Simulation summary

formula; case; theory; remark; result
Rh(C₂H₄) on the (100) surface of rhodium; -; RPBE//rev-vdW-DF2; the same calculation in rev-vdW-DF2 missed its lab check; formation energy (against Rh(s), CH4(g) and H2(g)) 2.11 eV
adsorbed C₂H₅ on Ir(111) with preadsorbed CO at 7.8 per nm²; 1.03 nm² cell; RPBE//rev-vdW-DF2; "the same calculation in rev-vdW-DF2 missed its lab check on clean surfaces; the layer rearranges into a higher form than its reference, and a lower one may exist"; "formation energy (against CH4(g) and H2(g)) 2.66 eV; change in adsorption energy from the clean surface (positive if weaker) 1.09 eV"